Simulation summary

Calculations on nickel copper nitride (Ni7CuN2) in P4/mmm with LAK (remark: doubtful: it includes the strain energy of another functional's geometry) yield an E_f of 0.06 eV/atom.
With MS1, we obtain for yttrium zirconium oxide (Y2ZrO2) in I4/mmm (remark: doubtful: it includes the strain energy of another functional's geometry) an E_f of -2.07 eV/atom.
Experimentally, ZrI2 (phase not stated) has a formation enthalpy of -259 kJ/mol (298 K). Calculations on zirconium(II) iodide (ZrI2) in R3m with OFR2 (remark: doubtful: it includes the strain energy of another functional's geometry) yield an E_f of -1.18 eV/atom.
With BLYP, we obtain for the Rh-Li compound Rh7Li in Fm-3m an E_f of -0.12 eV/atom.
With DFT (PBEsol), we obtain for silver indium antimonide (AgInSb) in R3m (remark: doubtful: it relaxed to a cell whose proportions differ from the given one's by over 8%) an E_f of 0.11 eV/atom.
With DFT-LDA, we obtain for TaNbPtS6 in Cm (remark: doubtful: it includes the strain energy of another functional's geometry) an E_f of -0.90 eV/atom.
With r2SCAN-L, we obtain for Ga5As2Bi3 in I-4m2 (remark: doubtful: it includes the strain energy of another functional's geometry) an E_f of -0.12 eV/atom.
Calculations on ordered Sn1.5Ge0.5Pb5 in R3m with MS2 (remark: doubtful: it includes the strain energy of another functional's geometry) yield an E_f of 0.26 eV/atom.
Calculations on strontium palladium iron arsenide (SrPdFeAs2) in F222 with HSE06 hybrid DFT (remark: doubtful: it includes the strain energy of another functional's geometry) yield an E_f of -0.74 eV/atom.
With WC, we obtain for Sc5Sb4S in I4/m an E_f of -1.19 eV/atom.
With DFT (PBEsol), we obtain for the Pd-Co compound Pd2Co13 in P-1 an E_f of 0.06 eV/atom.
With vdW-DF, we obtain for Na2MgHgF6 in R3 (R3 order with 77% unlike pairs) (remark: doubtful: it includes the strain energy of another functional's geometry) an E_f of -3.03 eV/atom.
With PET-OMat-S (machine-learned potential), we obtain for ScGaInYN4 in Pm an E_f of -0.87 eV/atom.
Calculations on In4AlN2As3 in Cm with DFT (PBEsol) yield an E_f of -0.02 eV/atom.
With PET-OMat-S (machine-learned potential), we obtain for CuGaSiSe4 in Aem2 an E_f of -0.41 eV/atom.
With PET-OMat-S (machine-learned potential), we obtain for Nd3FeSn in Pm-3m an E_f of -0.16 eV/atom.